Calculated properties

formula & functional & first-neighbor distance to Ag at the foot of the step [Å] & Bader atomic charge at the step foot [e] & absolute value of the Hirshfeld magnetic moment at the step's foot [μB] \\
\hline
single Cr atom adsorbed at a close-packed step of Ag(100) & r2SCAN+rVV10 & 2.75 & 0.54 & 4.59 \\